DFT results

LAK on r2SCAN geometries predicts that an O atom (neighbours Ga at 1.84 Å (which has 4 O), In at 2.04 Å (4 O), Zn at 2.05 Å (4 O); 2.81 Å from the defect) at an O vacancy (charge +1; the missing O was bonded to 3 In; nearest metals In at 2.1 Å, In at 2.2 Å, In at 2.3 Å, Zn at 2.9 Å and Ga at 3.4 Å) in amorphous phase of InGaZnO₄ (3 K/ps quench) (remark: not checked against measurements; a learned potential made the glass; this form is never the stable one in HSE06) has an isotropic ¹⁷O hyperfine coupling of -53.3 MHz, a principal ¹⁷O hyperfine value (smallest in size) of -44.5 MHz, a principal ¹⁷O hyperfine value (middle in size) of -44.8 MHz and a principal ¹⁷O hyperfine value (largest in size) of -70.6 MHz.
LAK on r2SCAN geometries predicts that an O atom (neighbours In at 2.05 Å (which has 4 O), In at 2.16 Å (6 O), In at 2.16 Å (5 O); 3.52 Å from the defect) at an O vacancy (charge +1; the missing O was bonded to 4 In; nearest metals In at 1.9 Å, In at 2.2 Å, In at 2.3 Å, In at 2.6 Å and In at 3.6 Å) in non-crystalline In₂O₃ (remark: not checked against measurements; a learned potential made the glass; it may ionize in a larger cell; this form is never the stable one in HSE06) has an isotropic ¹⁷O hyperfine coupling of -18.1 MHz, a principal ¹⁷O hyperfine value (smallest in size) of -9.8 MHz, a principal ¹⁷O hyperfine value (middle in size) of -10.0 MHz and a principal ¹⁷O hyperfine value (largest in size) of -34.4 MHz.
HSE06 on r2SCAN geometries predicts that an O atom (neighbours Ga at 1.83 Å (which has 4 O), Ga at 1.87 Å (3 O), Ga at 1.92 Å (4 O); 3.03 Å from the defect) at an O vacancy (charge +1; the missing O was bonded to 2 In and 2 Ga; nearest metals Ga at 1.8 Å, In at 2.1 Å, In at 2.2 Å, Ga at 2.5 Å and Ga at 3.8 Å) in indium gallium oxide (amorphous, 1 In per 2 Ga) (remark: not checked against measurements; a learned potential made the glass; this form is never the stable one in HSE06) has an isotropic ¹⁷O hyperfine coupling of -37.0 MHz, a principal ¹⁷O hyperfine value (smallest in size) of -22.2 MHz, a principal ¹⁷O hyperfine value (middle in size) of -22.6 MHz and a principal ¹⁷O hyperfine value (largest in size) of -66.1 MHz.
HSE06 on r2SCAN geometries predicts that an O atom (neighbours Ga at 1.83 Å (which has 5 O), Ga at 1.83 Å (3 O), Zn at 1.97 Å (3 O); 2.46 Å from the defect) at an O vacancy holding two H (charge +1; as two H on metals; the missing O was bonded to 2 Ga and 1 Zn; nearest metals Zn at 1.8 Å, Ga at 1.9 Å, Ga at 2.2 Å, Ga at 3.0 Å and Ga at 3.3 Å) in amorphous Ga-Zn oxide (Ga:Zn = 2:1) (remark: a learned potential made the glass; the structure isn't a minimum in HSE06; this form is never the stable one in HSE06) has an isotropic ¹⁷O hyperfine coupling of -28.8 MHz, a principal ¹⁷O hyperfine value (smallest in size) of -19.7 MHz, a principal ¹⁷O hyperfine value (middle in size) of -20.2 MHz and a principal ¹⁷O hyperfine value (largest in size) of -46.4 MHz.
LAK on r2SCAN geometries predicts that an O atom (neighbours Ga at 1.87 Å (which has 4 O), Ga at 1.87 Å (4 O), Ga at 1.92 Å (3 O); 3.24 Å from the defect) at an O vacancy (charge +1; the missing O was bonded to 3 Ga; nearest metals Ga at 1.7 Å, Ga at 2.7 Å, Ga at 2.7 Å, Ga at 3.2 Å and Ga at 3.3 Å) in indium gallium oxide (amorphous, 1 In per 5 Ga) (remark: not checked against measurements; a learned potential made the glass; this form is never the stable one in HSE06) has an isotropic ¹⁷O hyperfine coupling of -67.4 MHz, a principal ¹⁷O hyperfine value (smallest in size) of -58.9 MHz, a principal ¹⁷O hyperfine value (middle in size) of -59.1 MHz and a principal ¹⁷O hyperfine value (largest in size) of -84.3 MHz.
LAK on r2SCAN geometries gives an O atom (neighbours Zn at 1.99 Å (which has 4 O), Zn at 2.06 Å (5 O), In at 2.12 Å (5 O), In at 2.18 Å (4 O); 3.13 Å from the defect) at an O vacancy (charge +1; the missing O was bonded to 1 In and 3 Zn; nearest metals In at 1.9 Å, Zn at 2.2 Å, Zn at 2.5 Å, Zn at 2.5 Å and In at 3.3 Å) in indium zinc oxide (amorphous, 1 In per 3 Zn) (remark: not checked against measurements; a learned potential made the glass; it may ionize in a larger cell; this form is never the stable one in HSE06) an isotropic ¹⁷O hyperfine coupling of -81.0 MHz, a principal ¹⁷O hyperfine value (smallest in size) of -73.0 MHz, a principal ¹⁷O hyperfine value (middle in size) of -73.0 MHz and a principal ¹⁷O hyperfine value (largest in size) of -98.0 MHz.
LAK on r2SCAN geometries predicts that an O atom (neighbours Zn at 1.96 Å (which has 4 O), Zn at 2.04 Å (4 O), Zn at 2.06 Å (4 O), In at 2.11 Å (4 O); 3.11 Å from the defect) at an O vacancy (charge +1; the missing O was bonded to 2 In and 2 Zn; nearest metals Zn at 2.0 Å, In at 2.3 Å, Zn at 2.5 Å, In at 2.9 Å and Zn at 3.3 Å) in amorphous In-Zn oxide (In:Zn = 1:5) (remark: not checked against measurements; a learned potential made the glass; it may ionize in a larger cell; this form is never the stable one in HSE06) has an isotropic ¹⁷O hyperfine coupling of -65.6 MHz, a principal ¹⁷O hyperfine value (smallest in size) of -56.3 MHz, a principal ¹⁷O hyperfine value (middle in size) of -56.5 MHz and a principal ¹⁷O hyperfine value (largest in size) of -84.0 MHz.
LAK on r2SCAN geometries predicts that an O atom (neighbours Ga at 1.87 Å (which has 4 O), Ga at 1.89 Å (3 O), Zn at 2.01 Å (5 O); 3.03 Å from the defect) at an O vacancy holding one H (charge 0; as H on metal; the missing O was bonded to 1 Ga and 3 Zn; nearest metals Zn at 1.7 Å, Zn at 2.0 Å, Ga at 2.2 Å, Zn at 2.7 Å and Ga at 3.3 Å) in amorphous Ga-Zn oxide (Ga:Zn = 1:1) (remark: not checked against measurements; a learned potential made the glass; this form is never the stable one in HSE06) has an isotropic ¹⁷O hyperfine coupling of -105 MHz, a principal ¹⁷O hyperfine value (smallest in size) of -83.0 MHz, a principal ¹⁷O hyperfine value (middle in size) of -83.0 MHz and a principal ¹⁷O hyperfine value (largest in size) of -148 MHz.
DFT (r2SCAN) predicts that an O atom (neighbours Ga at 1.79 Å (which has 3 O), Zn at 1.90 Å (4 O), In at 2.08 Å (6 O); 3.0 Å from the defect) at an O vacancy (charge +1; the missing O was bonded to 1 In, 1 Ga and 2 Zn; nearest metals Ga at 1.8 Å, In at 2.3 Å, Zn at 2.3 Å, Zn at 2.5 Å and Zn at 3.4 Å) in a-In–Ga–Zn–O with cation ratio In:Ga:Zn = 4:1:1 (remark: not checked against measurements; a learned potential made the glass; it may ionize in a larger cell; this form is never the stable one in HSE06) has an isotropic ¹⁷O hyperfine coupling of -51.3 MHz, a principal ¹⁷O hyperfine value (smallest in size) of -42.4 MHz, a principal ¹⁷O hyperfine value (middle in size) of -42.9 MHz and a principal ¹⁷O hyperfine value (largest in size) of -68.6 MHz.
DFT (r2SCAN) predicts that an O atom (neighbours Ga at 1.87 Å (which has 4 O), Ga at 1.88 Å (4 O), Ga at 1.99 Å (4 O); 2.62 Å from the defect) at an O vacancy (charge +1; the missing O was bonded to 1 Ga and 2 Zn; nearest metals Ga at 1.8 Å, Zn at 2.1 Å, Zn at 2.3 Å, Zn at 3.2 Å and Ga at 3.4 Å) in gallium zinc oxide (amorphous, 1 Ga per 2 Zn) (remark: not checked against measurements; a learned potential made the glass; it may ionize in a larger cell; this form is never the stable one in HSE06) has an isotropic ¹⁷O hyperfine coupling of -115 MHz, a principal ¹⁷O hyperfine value (smallest in size) of -105 MHz, a principal ¹⁷O hyperfine value (middle in size) of -106 MHz and a principal ¹⁷O hyperfine value (largest in size) of -133 MHz.
DFT (r2SCAN) predicts that an O atom (neighbours Ga at 1.81 Å (which has 3 O), Ga at 1.84 Å (4 O); 2.44 Å from the defect) at interstitial H (charge 0; as H on metal; nearest metals Ga at 1.7 Å, Ga at 2.7 Å, In at 2.9 Å, Ga at 3.0 Å and Ga at 3.1 Å) in a-In–Ga–Zn–O with cation ratio In:Ga:Zn = 1:2:1 (remark: a learned potential made the glass; this form is never the stable one in HSE06) has an isotropic ¹⁷O hyperfine coupling of -16.0 MHz, a principal ¹⁷O hyperfine value (smallest in size) of 25.0 MHz, a principal ¹⁷O hyperfine value (middle in size) of 26.0 MHz and a principal ¹⁷O hyperfine value (largest in size) of -99.0 MHz.
DFT (r2SCAN) predicts that an O atom (neighbours Ga at 1.82 Å (which has 4 O), Ga at 1.88 Å (3 O), Zn at 2.18 Å (5 O); 2.97 Å from the defect) at an O vacancy holding one H (charge 0; as H on metal; the missing O was bonded to 3 Ga; nearest metals Ga at 1.5 Å, Ga at 1.8 Å, Ga at 2.1 Å, Ga at 3.2 Å and Ga at 3.7 Å) in amorphous Ga-Zn oxide (Ga:Zn = 5:1) (remark: not checked against measurements; a learned potential made the glass; this form is never the stable one in HSE06) has an isotropic ¹⁷O hyperfine coupling of -62.2 MHz, a principal ¹⁷O hyperfine value (smallest in size) of -51.4 MHz, a principal ¹⁷O hyperfine value (middle in size) of -51.7 MHz and a principal ¹⁷O hyperfine value (largest in size) of -83.7 MHz.
LAK on r2SCAN geometries predicts that an O atom (neighbours Ga at 1.86 Å (which has 3 O), In at 2.10 Å (5 O), In at 2.16 Å (5 O); 3.18 Å from the defect) at an O vacancy holding one H (charge 0; as H on metal; the missing O was bonded to 2 In and 1 Ga; nearest metals In at 1.9 Å, In at 2.0 Å, Ga at 2.7 Å, In at 3.4 Å and In at 3.6 Å) in indium gallium oxide (amorphous, 2 In per 1 Ga) (remark: not checked against measurements; a learned potential made the glass; it may ionize in a larger cell; this form is never the stable one in HSE06) has an isotropic ¹⁷O hyperfine coupling of -41.7 MHz, a principal ¹⁷O hyperfine value (smallest in size) of -28.7 MHz, a principal ¹⁷O hyperfine value (middle in size) of -29.1 MHz and a principal ¹⁷O hyperfine value (largest in size) of -67.3 MHz.
DFT (r2SCAN) gives an O atom (neighbours Zn at 1.97 Å (which has 4 O), In at 2.05 Å (4 O), In at 2.06 Å (5 O); 2.92 Å from the defect) at an O vacancy holding one H (charge 0; as H on metal; the missing O was bonded to 2 In and 1 Zn; nearest metals Zn at 1.8 Å, In at 2.1 Å, In at 2.3 Å, In at 3.4 Å and Zn at 3.4 Å) in a-In–Ga–Zn–O with cation ratio In:Ga:Zn = 2:1:3 (remark: not checked against measurements; a learned potential made the glass; it may ionize in a larger cell; this form is never the stable one in HSE06) an isotropic ¹⁷O hyperfine coupling of -35.0 MHz, a principal ¹⁷O hyperfine value (smallest in size) of -22.4 MHz, a principal ¹⁷O hyperfine value (middle in size) of -23.0 MHz and a principal ¹⁷O hyperfine value (largest in size) of -59.7 MHz.
DFT (r2SCAN) gives an O atom (neighbours Ga at 1.86 Å (which has 4 O), Zn at 2.11 Å (4 O), Zn at 2.30 Å (5 O), In at 2.39 Å (6 O); 2.46 Å from the defect) at interstitial H (charge 0; as H on metal; nearest metals Zn at 1.7 Å, Ga at 2.0 Å, In at 2.9 Å, In at 3.0 Å and Ga at 3.2 Å) in a-In–Ga–Zn–O with cation ratio In:Ga:Zn = 2:1:2 (remark: a learned potential made the glass; the structure isn't a minimum in HSE06; this form is never the stable one in HSE06) an isotropic ¹⁷O hyperfine coupling of -38.8 MHz, a principal ¹⁷O hyperfine value (smallest in size) of -12.0 MHz, a principal ¹⁷O hyperfine value (middle in size) of -12.6 MHz and a principal ¹⁷O hyperfine value (largest in size) of -91.8 MHz.
DFT (r2SCAN) gives an O atom (neighbours Zn at 1.93 Å (which has 5 O), Zn at 2.00 Å (4 O), Zn at 2.03 Å (4 O), In at 2.18 Å (4 O); 3.02 Å from the defect) at an O vacancy (charge +1; the missing O was bonded to 1 In and 2 Zn; nearest metals Zn at 1.9 Å, In at 2.0 Å, Zn at 2.9 Å, Zn at 3.3 Å and Zn at 3.4 Å) in indium zinc oxide (amorphous, 1 In per 2 Zn) (remark: not checked against measurements; a learned potential made the glass; it may ionize in a larger cell; this form is never the stable one in HSE06) an isotropic ¹⁷O hyperfine coupling of -59.0 MHz, a principal ¹⁷O hyperfine value (smallest in size) of -46.4 MHz, a principal ¹⁷O hyperfine value (middle in size) of -46.6 MHz and a principal ¹⁷O hyperfine value (largest in size) of -83.9 MHz.
LAK on r2SCAN geometries gives an O atom (neighbours Ga at 1.88 Å (which has 5 O), Ga at 1.91 Å (4 O), Ga at 1.94 Å (5 O); 2.38 Å from the defect) at interstitial H (charge 0; as unbonded H; nearest metals Ga at 2.6 Å, Ga at 2.9 Å, Ga at 2.9 Å, Ga at 2.9 Å and Ga at 3.0 Å) in non-crystalline Ga₂O₃ (remark: a learned potential made the glass; the structure isn't a minimum in HSE06; this form is never the stable one in HSE06) an isotropic ¹⁷O hyperfine coupling of -28.6 MHz, a principal ¹⁷O hyperfine value (smallest in size) of -17.8 MHz, a principal ¹⁷O hyperfine value (middle in size) of -18.0 MHz and a principal ¹⁷O hyperfine value (largest in size) of -49.8 MHz.
HSE06 on r2SCAN geometries gives an O atom (neighbours Ga at 1.83 Å (which has 4 O), Zn at 1.97 Å (6 O), In at 2.08 Å (4 O); 3.33 Å from the defect) at an O vacancy (charge +1; the missing O was bonded to 1 In, 1 Ga and 1 Zn; nearest metals In at 2.0 Å, Ga at 2.1 Å, Zn at 2.2 Å, Ga at 3.3 Å and Ga at 3.7 Å) in a-In–Ga–Zn–O with cation ratio In:Ga:Zn = 1:4:1 (remark: not checked against measurements; a learned potential made the glass; this form is never the stable one in HSE06) an isotropic ¹⁷O hyperfine coupling of -46.0 MHz, a principal ¹⁷O hyperfine value (smallest in size) of -36.5 MHz, a principal ¹⁷O hyperfine value (middle in size) of -36.9 MHz and a principal ¹⁷O hyperfine value (largest in size) of -64.6 MHz.
HSE06 on r2SCAN geometries predicts that an O atom (neighbours Ga at 1.83 Å (which has 4 O), Ga at 1.84 Å (3 O), Zn at 1.96 Å (4 O); 2.39 Å from the defect) at an O vacancy (charge +1; the missing O was bonded to 2 In and 1 Ga; nearest metals Ga at 1.6 Å, In at 2.5 Å, In at 2.6 Å, Zn at 2.9 Å and Ga at 2.9 Å) in a-In–Ga–Zn–O with cation ratio In:Ga:Zn = 2:3:1 (remark: not checked against measurements; a learned potential made the glass; this form is never the stable one in HSE06) has an isotropic ¹⁷O hyperfine coupling of -90.0 MHz, a principal ¹⁷O hyperfine value (smallest in size) of -81.0 MHz, a principal ¹⁷O hyperfine value (middle in size) of -81.0 MHz and a principal ¹⁷O hyperfine value (largest in size) of -107 MHz.
LAK on r2SCAN geometries predicts that an O atom (neighbours Ga at 1.91 Å (which has 4 O), Zn at 1.93 Å (3 O), Zn at 2.17 Å (4 O), In at 2.58 Å (6 O); 2.42 Å from the defect) at interstitial H (charge 0; as H on metal; nearest metals Zn at 1.8 Å, Zn at 1.8 Å, Ga at 2.5 Å, Zn at 2.9 Å and Zn at 3.0 Å) in a-In–Ga–Zn–O with cation ratio In:Ga:Zn = 1:1:2 (remark: a learned potential made the glass; the structure isn't a minimum in HSE06; this form is never the stable one in HSE06) has an isotropic ¹⁷O hyperfine coupling of -37.0 MHz, a principal ¹⁷O hyperfine value (smallest in size) of -19.5 MHz, a principal ¹⁷O hyperfine value (middle in size) of -19.8 MHz and a principal ¹⁷O hyperfine value (largest in size) of -71.8 MHz.
DFT (r2SCAN) predicts that an O atom (neighbours Ga at 1.85 Å (which has 4 O), Zn at 1.89 Å (2 O), Zn at 1.90 Å (4 O); 3.25 Å from the defect) at an O vacancy holding one H (charge 0; as H on metal; the missing O was bonded to 1 Ga and 3 Zn; nearest metals Zn at 1.6 Å, Zn at 1.7 Å, Zn at 1.8 Å, Zn at 3.5 Å and Zn at 3.5 Å) in a-In–Ga–Zn–O with cation ratio In:Ga:Zn = 1:3:6 (remark: not checked against measurements; a learned potential made the glass; this form is never the stable one in HSE06) has an isotropic ¹⁷O hyperfine coupling of -50.7 MHz, a principal ¹⁷O hyperfine value (smallest in size) of -41.7 MHz, a principal ¹⁷O hyperfine value (middle in size) of -42.3 MHz and a principal ¹⁷O hyperfine value (largest in size) of -68.2 MHz.
HSE06 on r2SCAN geometries predicts that an O atom (neighbours Ga at 1.84 Å (which has 4 O), Ga at 1.88 Å (4 O), Zn at 1.96 Å (5 O); H at 2.25 Å; 2.25 Å from the defect) at interstitial H (charge 0; as H on metal; nearest metals Zn at 1.6 Å, In at 2.2 Å, Ga at 2.5 Å, Ga at 3.1 Å and Ga at 3.2 Å) in amorphous In-Ga-Zn oxide (In:Ga:Zn = 1:3:2) (remark: a learned potential made the glass; the structure isn't a minimum in HSE06; this form is never the stable one in HSE06) has an isotropic ¹⁷O hyperfine coupling of -4.7 MHz, a principal ¹⁷O hyperfine value (smallest in size) of 28.2 MHz, a principal ¹⁷O hyperfine value (middle in size) of 28.4 MHz and a principal ¹⁷O hyperfine value (largest in size) of -70.6 MHz.
HSE06 on r2SCAN geometries gives an O atom (neighbours Zn at 1.90 Å (which has 4 O), Zn at 2.05 Å (5 O), In at 2.11 Å (5 O); 2.38 Å from the defect) at interstitial H (charge 0; as H on metal; nearest metals Zn at 1.8 Å, Zn at 1.8 Å, Ga at 3.1 Å, In at 3.1 Å and Zn at 3.2 Å) in a-In–Ga–Zn–O with cation ratio In:Ga:Zn = 1:1:4 (remark: a learned potential made the glass; the structure isn't a minimum in HSE06; this form is never the stable one in HSE06) an isotropic ¹⁷O hyperfine coupling of -35.0 MHz, a principal ¹⁷O hyperfine value (smallest in size) of -2.0 MHz, a principal ¹⁷O hyperfine value (middle in size) of -3.0 MHz and a principal ¹⁷O hyperfine value (largest in size) of -100 MHz.
HSE06 on r2SCAN geometries gives an O atom (neighbours Zn at 2.04 Å (which has 5 O), Zn at 2.08 Å (5 O), In at 2.13 Å (4 O), In at 2.18 Å (6 O); 2.88 Å from the defect) at an O vacancy (charge +1; the missing O was bonded to 3 In; nearest metals In at 2.1 Å, In at 2.3 Å, In at 3.0 Å, Zn at 3.4 Å and Zn at 3.4 Å) in a-In–Ga–Zn–O with cation ratio In:Ga:Zn = 3:1:2 (remark: not checked against measurements; a learned potential made the glass; it may ionize in a larger cell; this form is never the stable one in HSE06) an isotropic ¹⁷O hyperfine coupling of -47.5 MHz, a principal ¹⁷O hyperfine value (smallest in size) of -39.0 MHz, a principal ¹⁷O hyperfine value (middle in size) of -39.3 MHz and a principal ¹⁷O hyperfine value (largest in size) of -64.3 MHz.